Computed values

Formula; Space group; Theory; Result
orthorhombic La-Pd-Zn compound La2Pd4Zn5; Fmmm, no. 69; r2SCAN meta-GGA; "quadrupole coupling size (Pd) 65.4 MHz; highest NQR line (Pd) 18.0 MHz"
tetragonal Mg-Al compound MgAl; I4_1/a, no. 88; r2SCAN meta-GGA; formation energy 0.02 eV per atom
trigonal Fr3KO8Te2; P-3m1, no. 164; r²SCAN + SOC; "valence spin splitting 0.00 meV; valence spin splitting coefficient α 0.00 eV Å; conduction spin splitting 0.00 meV; conduction spin splitting coefficient α 0.00 eV Å"
orthorhombic V-Fe-Sn compound V5Fe6Sn; Immm, no. 71; r2SCAN meta-GGA; "mean Bader charge (V) 0.83 e; mean Bader charge (Fe) -0.64 e; mean Bader charge (Sn) -0.36 e"
Ru2AlSn; Fm-3m; r2SCAN meta-GGA; "electrons per atom (filled shells, Sn 5p) 2.4; band centre from the Fermi level (filled shells, Sn 5p) -4.35 eV"
monoclinic Zr-Cu-Al compound ZrCu2Al4; P2_1/m, no. 11; r2SCAN meta-GGA; mean interband ε2 from 800 to 2500 nm 37
C16H22STi; P-1; HSE06 hybrid DFT; calculated band gap 3.59 eV
monoclinic CrHI4; C2/c, no. 15; r²SCAN+U+rVV10; site moments (Cr) 3.17 μB
tetragonal lanthanum magnesium boride (LaMgB12); P4/mmm, no. 123; r2SCAN meta-GGA; "shear modulus 60.6 GPa; Young's modulus 162 GPa; Poisson ratio 0.34; density 3.46 g/cm³; hydrostatic bulk modulus 167 GPa; universal anisotropy index 15"
tetragonal Ti-V-Zn compound TiVZn4; P4/mmm, no. 123; r²SCAN + SOC; "orbital moments (spins along a, Ti) -0.007 μB; orbital moments (spins along a, V) -0.019 μB; orbital moments (spins along b, Ti) -0.008 μB; orbital moments (spins along b, V) -0.022 μB"
CdHfO3; Pnma; r2SCAN meta-GGA; "calculated least direct gap 3.10 eV; calculated band gap with spin-orbit coupling 3.09 eV"
hexagonal CuEr3S7Si; P6_3, no. 173; r2SCAN meta-GGA; "electron mass (in the ab plane) 0.84 m_e; electron mass (along c) 0.77 m_e"
rhombohedral B4CaO12Sc3; R32, no. 155; r2SCAN meta-GGA; volume 11.0 Å³ per atom
monoclinic potassium yttrium plutonium selenide (K3Y2PuSe6); C2/m, no. 12; r²SCAN+rVV10; "nearest neighbours (Y–Se) 2.88 Å; nearest neighbours (Pu–Se) 2.93 Å; nearest neighbours (K–Se) 3.25 Å"
monoclinic O7Si2ThYb; C2, no. 5; HSE06 hybrid DFT; "calculated least direct gap 1.80 eV; calculated band gap with spin-orbit coupling 1.20 eV; calculated least direct gap with spin-orbit coupling 1.22 eV"
Ba2NiSb2; C2/m; r²SCAN+rVV10; "colour CIELAB (L*) 66; colour CIELAB (a*) 3; colour CIELAB (b*) 5; colour CIELAB (C*) 6"
tetragonal Ta-W-Fe compound Ta5W4Fe; P4/mmm, no. 123; r2SCAN meta-GGA; "states at Fermi level with spin-orbit coupling 0.57 per eV per atom; cohesive energy with spin-orbit coupling 7.34 eV/atom"
rhombohedral Ba-La-Ru compound BaLa2Ru; R-3m, no. 166; r2SCAN meta-GGA; "mean Bader charge (Ba) 0.18 e; mean Bader charge (La) 0.85 e; mean Bader charge (Ru) -1.87 e"
tetragonal uranium tin oxide (USnO); P4/nmm, no. 129; r2SCAN meta-GGA; "electrons per atom (filled shells, U 6d) 1.8; band centre from the Fermi level (filled shells, U 6d) -4.65 eV; electrons per atom (filled shells, U 5f) 3.0; band centre from the Fermi level (filled shells, U 5f) -0.89 eV; electrons per atom (filled shells, Sn 5s) 1.4; band centre from the Fermi level (filled shells, Sn 5s) -7.18 eV"
cubic copper chromium sulfide (Cu3CrS4); P-43m, no. 215; r2SCAN meta-GGA; "plasma frequency 1.51 eV; rms Fermi velocity 2.42 ×10⁵ m/s; resistivity times mean free path 52.7 ×10⁻¹⁶ Ω m²; spin polarisation of current 100 %"
Cr2TcAsO6; P1; r²SCAN+U shifted to the HSE06 gap; "calculated onset above band gap 0.14 eV; onset of direct absorption at 10 per μm 2.26 eV; direct absorption at 589 nm 2.8 per μm; efficiency of an ideal solar cell 0.5 μm thick by direct absorption 20.0 %"
monoclinic sodium cadmium indium chloride (NaCdInCl4); P2_1/m, no. 11; r²SCAN+rVV10; "mean Bader basin volume (Na) 9.8 Å³; mean Bader basin volume (Cd) 18.6 Å³; mean Bader basin volume (In) 30.6 Å³; mean Bader basin volume (Cl) 33.4 Å³"
tetragonal calcium aluminum nitride (Ca4Al2N); I4_1/amd, no. 141; r2SCAN meta-GGA; "states at the Fermi level per eV per atom of its element (Ca 3d) 0.20; states at the Fermi level per eV per atom of its element (Al 3p) 0.47; states at the Fermi level per eV per atom of its element (N 2p) 0.022"
hexagonal lithium tungsten phosphide (Li6WP4); P6_3mc, no. 186; r2SCAN meta-GGA; "electron mass (in the ab plane) 4.6 m_e; electron mass (along c) 0.58 m_e"
K4Sr2TiP4; Cc; r²SCAN+rVV10; "electrons per atom (filled shells, K 3p) 6.0; band centre from the valence band top (filled shells, K 3p) -14.20 eV; electrons per atom (filled shells, Ti 3d) 2.8; band centre from the valence band top (filled shells, Ti 3d) -1.18 eV; electrons per atom (filled shells, P 3p) 4.6; band centre from the valence band top (filled shells, P 3p) -1.00 eV"
orthorhombic Zr-Ti-Ni compound ZrTi5Ni6; Cmmm, no. 65; r2SCAN meta-GGA; "states at the Fermi level per eV per atom of its element (Zr 4d) 0.85; states at the Fermi level per eV per atom of its element (Ti 3d) 0.74; states at the Fermi level per eV per atom of its element (Ni 3d) 0.43"
tetragonal Nb-V-W compound NbVW4; P4/mmm, no. 123; r2SCAN meta-GGA; volume 15.7 Å³ per atom
Sc6FeRh5; Immm; r2SCAN meta-GGA; volume 16.3 Å³ per atom
tetragonal Mn-Pd-Cu compound MnPd2Cu; I4/mmm, no. 139; r2SCAN meta-GGA; "permittivity at 633 nm (ε1) -0.61; permittivity at 633 nm (ε2) 33"
triclinic Sr-In compound Sr8In3; P-1, no. 2; r2SCAN meta-GGA; states at the Fermi level 0.21 per eV per atom
orthorhombic La-Ru-Pd compound La2RuPd; Amm2, no. 38; r2SCAN meta-GGA; "permittivity at 633 nm (ε1) -0.48; permittivity at 633 nm (ε2) 22"
rhombohedral Sr-Y-Ir compound SrY3Ir8; R3m, no. 160; r2SCAN meta-GGA; "absorption of a small sphere in water (400 to 700 nm) 12 μm²/μm³; absorption of a small sphere in water (700 to 1350 nm) 2.6 μm²/μm³"